Computed values

Task: estimate the harmonic transition-state theory on optB88-vdW//rev-vdW-DF2 result for the reaction MoH((CH3)3CN)2Cl* → Mo((CH3)3CN)2Cl* + H* on Mo(110) (remark: the same calculation in rev-vdW-DF2 missed its lab check on barriers).
Answer: common logarithm of the rate constant of the back reaction in s⁻¹ per site, at 300 °C and unit coverages 10.9

Q: What does r2SCAN+rVV10 give for the 180° domain wall parallel to (31-40) in SiC (wurtzite, P6_3mc) (IDB* model, kink interval 3½ cells, step mechanism: kink motion, biaxial strain (in the plane perpendicular to the polarization axis): -2%) (remark: this method missed its lab check)?
A: The expansion across the domain wall is 3 pm.

Q: What does r2SCAN+rVV10 give for CF4 on Si-CH3-terminated α-cristobalite SiO2(101) (4.9 Si-CH3 per nm²) (molecularly adsorbed at 0.61 per nm²)?
A: The surface distortion energy is 0.02 eV, the energy cost of distorting the adsorbate from its free geometry to its adsorbed geometry is 0.00 eV, the interaction term of the adsorption energy, with adsorbate and surface in their deformed geometries is -0.22 eV, the adsorption energy contribution from nonlocal vdW correlation is -0.17 eV, the change in zero-point energy upon adsorption is 0.01 eV and the highest normal-mode wavenumber of the adsorbate in the harmonic approximation is 1235 cm-1.

Task: estimate the RPBE on r2SCAN geometries result for La_Ta substitutional defect in amorphous Ta36Si14N50 (average over sites) (remark: not checked against measurements; a learned potential made the glass; only 1 site gave a value).
Answer: E_sub (vs. bulk La and bulk Ta) -0.90 eV

Task: estimate the LAK on r2SCAN geometries result for an O atom (neighbours In at 2.11 Å (which has 4 O), In at 2.14 Å (5 O), In at 2.29 Å (6 O), In at 2.37 Å (6 O); 2.54 Å from the defect) at an O vacancy (charge +1; the missing O was bonded to 4 In; nearest metals In at 2.2 Å, In at 2.3 Å, In at 2.5 Å, In at 2.7 Å and Ga at 3.3 Å) in amorphous InGaZnO_x (In/Ga/Zn molar ratio 4/1/1) (remark: not checked against measurements; a learned potential made the glass; it may ionize in a larger cell; this form is never the stable one in HSE06).
Answer: ¹⁷O isotropic hfcc -63.2 MHz, ¹⁷O hyperfine tensor eigenvalue closest to zero -53.4 MHz, ¹⁷O hyperfine coupling Ayy (intermediate-magnitude principal value) -53.7 MHz and largest-magnitude principal value of the ¹⁷O hyperfine tensor -82.5 MHz

Q: What does transition-state theory on rev-vdW-DF2//r2SCAN+rVV10 give for the reaction SiH3(g) + Cl* → SiH3Cl(g) (abstraction by a radical) at a surface Si atom on Cl-passivated Si(111) (slab area 1.15 nm² per cell) (remark: r2SCAN+rVV10 missed its lab check on barriers; a barrierless path may exist)?
A: The lg(r/s⁻¹) per vacant site for reaction from the gas phase at 400 °C and 1 Torr is 4.6, the lg(r/s⁻¹) per vacant site for reaction from the gas phase at 600 °C and 1 Torr is 4.6, the lg(r/s⁻¹) per vacant site for reaction from the gas phase at 800 °C and 1 Torr is 4.6 and the lg(r/s⁻¹) per vacant site for reaction from the gas phase at 1000 °C and 1 Torr is 4.6.

Task: estimate the BEEF-vdW on rescaled rev-vdW-DF2 geometries result for Ag in place of one Ta atom 4.6 Å below the Ta(110) surface (remark: the same calculation in rev-vdW-DF2 missed its lab check on pure metals).
Answer: Ag-for-Ta substitution energy vs. solid silver and tantalum 0.91 eV

Task: estimate the r2SCAN+rVV10//rev-vdW-DF2 result for adsorbed CH2CCHC on Ni/Si-terminated NiSi(111) (remark: the same calculation in rev-vdW-DF2 missed its lab check).
Answer: formation energy with CH4(g) and H2(g) as reference states 4.91 eV

Q: What does RPBE//r2SCAN+rVV10 give for the reaction HBr(g) → Br(surface) + 1/2 H2(g) on Ru(0001) + 4.0 Br/nm² (adsorbed on the bare surface) (0.76 nm^2 surface supercell) (remark: r2SCAN+rVV10 missed its lab check)?
A: The integral reaction energy at this coverage, averaged from zero coverage is -1.44 eV.

Task: estimate the transition-state theory on HSE06-D3(BJ)//r2SCAN+rVV10 result for the reaction N-SiH(NMe2)2* + N2H4 → N-SiH(NMe2)(NHNH2)* + HNMe2 (co-reactant's ligand exchange; following N-H* + SiH(NMe2)3 → N-SiH(NMe2)2* + HNMe2; the grafted Si is bonded to one NH of the surface) on β-Si3N4(0001) with 6.0 NH2 and 6.0 NH per nm² (1.50 nm² cell) (remark: r2SCAN+rVV10 missed its lab check on barriers; a higher saddle may lie on the way).
Answer: log10(k/s⁻¹) from the adsorbed state at 300 °C -1.5 and log10(k/s⁻¹) from the adsorbed state at 400 °C 0.5

Task: estimate the ωB97M(2) with measured sublimation enthalpies and rev-vdW-DF2's formation energy of the solid result for the reaction MoOCl4(g) + 5/2 Si2H6(g) → MoSi2(s) + 2 SiCl2(g) + SiO(g) + 15/2 H2(g) (remark: the same calculation in ωB97M-V missed its lab check).
Answer: reaction enthalpy at 298 K -1.54 eV

Q: What does r2SCAN+rVV10 give for the reaction Cu* + HBr(g) + PMe3(g) → CuBr(PMe3)(g) + 0.5 H2(g) at the added Cu atom (originally bonded to 3 Cu) on adatom on Cu(111) (1.37 nm^2 surface supercell) (remark: not checked against measurements)?
A: The overall reaction energy per atom removed is -1.34 eV.

Task: estimate the PBE0-D3(BJ) result for gaseous SnMe3(NHEt).
Answer: molecular dipole moment 0.79 D, highest occupied molecular orbital (HOMO) energy -6.07 eV, calculated HOMO–LUMO gap 5.69 eV, ZPVE 498.3 kJ mol⁻¹, standard molar entropy at 298 K 479 J/(mol K) and calculated harmonic wavenumber of the strongest IR absorption band 777 cm-1

Q: What does r2SCAN+rVV10 give for BCl3 adsorbed on bare RuAl(110) (coverage 1.00 per nm², intact) (remark: at best metastable, as a reacted form is lower in r2SCAN+rVV10)?
A: The net Bader charge of the adsorbate is -0.05 e and the work function shift upon adsorption is -0.65 eV.

Task: estimate the PBE0-D3(BJ)/SMD//B3LYP-D4 result for H2O2-mediated Ge–O bond scission in the GeO2 model cluster Ge(OH)3-OGeH3 in water without cleavage of the etchant's O–O bond (associative pathway, 3 additional explicit waters, etchant concentration 1 mol/L) (remark: this method missed its lab check; the change with temperature is unreliable).
Answer: log10 of the Eyring rate constant per bond (s⁻¹) at 80 °C and 1 M etchant 3.2

Task: estimate the r2SCAN + T-matrix and Boltzmann transport result for the Na_Ga defect in corundum-type gallium sesquioxide (defect charge -2, conc. 1E20 cm-3, w/o free-carrier scattering, directional avg.) (remark: this method missed its lab check on dopants that give free carriers; the defect's scattering is probably a little low).
Answer: κph at T = 200 K 24.9 W/m·K, κph at T = 400 K 11.1 W/m·K and κph at T = 600 K 7.30 W/m·K

Q: What does DFT (r2SCAN) give for an O atom (bonded to 1 Ga and 3 Zn; 3.28 Å from the defect) at an O vacancy (charge +2; the missing O was bonded to 2 In, 1 Ga and 1 Zn; nearest metals In at 2.3 Å, Zn at 2.4 Å, In at 2.4 Å, Ga at 2.7 Å and Zn at 3.2 Å) in melt-quenched amorphous InGaZnO4 (quench rate 3 K/ps) (remark: such values missed their lab check; a learned potential made the glass)?
A: The ¹⁷O quadrupolar coupling constant C_Q is 2.82 MHz and the quadrupolar asymmetry is 0.48.

Task: estimate the B2GP-PLYP-D3(BJ)//ωB97X-D3(BJ) result for the gas-phase reaction e + Co(SiH3)(CO)4 → SiH3⁺ + Co(CO)4 + 2e (remark: not checked against measurements; the double hybrid and the other functionals disagree; spin-contaminated).
Answer: minimum energy thermochemically required for the reaction at 0 K 12.44 eV

Task: estimate the ωB97M-V//ωB97X-D3(BJ) result for gaseous Mn(O2CH)2⁺ (cation of: bis(formato)manganese).
Answer: multiplicity of the most stable spin state 5

Q: What does ωB97M-V//r2SCAN+rVV10 give for NH adsorbed on bare monoclinic ZrO2(-111) (coverage 0.75 per nm², intact) (remark: not checked against measurements)?
A: The adsorption energy (negative if bound) is -2.47 eV.

Q: What does DFT (r2SCAN) give for 90° Shockley partials in boron monophosphide (space group F-43m) (Burgers vector 1/6⟨112⟩, line along ⟨110⟩, glide plane (111), core structure: glide set, with the single-period reconstruction, dipole array with cores 16 Å apart) (remark: the same calculation in HSE06 missed its lab check; the cell has little or no gap, so it may not be converged)?
A: The highest occupied electronic state of the two cores, referenced to the bulk valence band edge (bulk Eg = 1.42 eV) is 0.05 eV and the E_LUMO − E_VBM(bulk), lowest over both cores (bulk Eg = 1.42 eV) is 0.10 eV.

Q: What does ωB97M-V//ωB97X-D3(BJ) give for the CoOCl⁻ + Cl dissociation channel of electron attachment to an isolated CoOCl2 molecule (remark: not checked against measurements; unsure, as CCSD(T) disagrees)?
A: The minimum energy thermochemically required for the reaction at 0 K is -1.35 eV.

Q: What does RPBE give for the Al adatom on Al-terminated L12 Al3Sc(210) (non-reconstructed surface, lowest-γ termination) (remark: the same calculation in r2SCAN missed its lab check on pure metals' adatoms; this ideal face wouldn't be stable in equilibrium)?
A: The Em (∥ [001]) is 0.11 eV, the migration energy Em for motion across [001] is 1.60 eV and the migration energy barrier Em across [001] with respect to the path's lowest metastable configuration is 1.52 eV.

Task: estimate the DFT (r2SCAN) result for the CsCl-type NiAl(110) / C54 TiSi2(001) junction (order: bottom to top, matched surface cells: 8:5, maximum strain: 1.9%, rotation of close-packed rows from the preceding crystal's: 24°, axis convention: a < b < c) (remark: an idealized interface).
Answer: interlayer spacing (between the lower NiAl and the upper TiSi2) 2.16 Å, minimum interatomic distance d_min(Al–Si) from the lower NiAl slab to the upper TiSi2 slab 2.47 Å, minimum interatomic distance d_min(Al–Ti) from the lower NiAl slab to the upper TiSi2 slab 2.88 Å, minimum interatomic distance d_min(Ni–Si) from the lower NiAl slab to the upper TiSi2 slab 2.30 Å and minimum interatomic distance d_min(Ni–Ti) from the lower NiAl slab to the upper TiSi2 slab 2.42 Å

Q: What does rev-vdW-DF2 give for the dissociation step *Ir(CH2CHCH2)(CH2CCH2) → *Ir(CH2CHCH2) + *CH2CCH2 on the (111) facet of Ir (remark: this method puts whole depositions too far uphill)?
A: The ΔrE for separately adsorbed species is 0.07 eV.

Q: What does r2SCAN+rVV10 give for the band of the bend of OH bonded to Si (the highest in wavenumber of 3 such; 2 modes per cell) on a-Si2N2O surface model with a mixed termination of NH2 at 1.7/nm², OH at 3.4/nm² and NH at 3.4/nm² (supercell cross-section 1.2 nm²) (remark: not checked against measurements; one small patch, and a learned potential made the glass)?
A: The out-of-plane IR intensity per cell is 180 km/mol.

Task: estimate the DFT (r2SCAN) result for an N atom (bonded to 6 Ta at 2.12 to 2.40 Å; 2.2 Å into the electrode from the electrode's outer plane) in a stack of monoclinic HfO2(001) film with TaN(001) top and bottom electrodes (remark: one small model of the interface; the stack has a lower, rebuilt form).
Answer: Bader atomic charge QB(N) in the electronic ground state -1.78 e

Q: What does transition-state theory on rev-vdW-DF2//r2SCAN+rVV10 give for the reaction O-H* + MoCl5 → O-MoCl4* + HCl at a full inhibitor layer of acetic acid (bound by AcOH + OH* → C2H3O2* + H2O; 6.7 per nm²), less one molecule per cell, on OH-terminated amorphous HfO2 (6.7 OH nm⁻²) (1.19 nm² periodic slab, gas held at 10 Pa) (remark: not checked against measurements; a surface atom is drawn up, over an unknown barrier; from a constrained structure, not a true saddle; one patch of a glass that a learned potential made; other bonds change too; with estimated vibrations)?
A: The log kb (base 10, backward reaction, s⁻¹) at 400 °C is -10.0.

Q: What does optB88-vdW//PBE0-D3(BJ) give for the gas-phase reaction Ni(dmap)2 → NiH(dmap) + CH3N(CH3)CH2C(CH3)O (dmap: 1-dimethylamino-2-propoxide) (remark: not checked against measurements; a ground state's spin is unsure)?
A: The enthalpy change for the reaction at 298 K is 258.3 kJ mol⁻¹.

Q: What does ωB97X-D3(BJ) give for gaseous SnEt⁺ (singlet, cation of: ethyltin)?
A: The zero-point energy correction is 1.728 eV, the lowest harmonic frequency is 77 cm-1 and the maximum harmonic vibrational wavenumber is 3142 cm-1.

Q: What does a collision-limit estimate on ωB97M(2)//PBE0-D3(BJ) give for the gas-phase reaction Ni(Me-amd)2 → Ni(Me-amd) + Me-amd (Me-amd: N,N'-dimethylacetamidinato) (remark: not checked against measurements)?
A: The log10 of an upper bound on the high-pressure rate constant in s⁻¹ at 200 °C is -22.1, the log10 of an upper bound on the high-pressure rate constant in s⁻¹ at 300 °C is -14.5 and the log10 of an upper bound on the high-pressure rate constant in s⁻¹ at 400 °C is -9.1.

Q: What does r2SCAN + T-matrix give for the N_i defect in cubic boron monoarsenide (q = +1) (remark: not checked against measurements; rough, as an atom is too loosely held to be harmonic)?
A: The phonon frequency at the scattering resonance is 2.9 THz.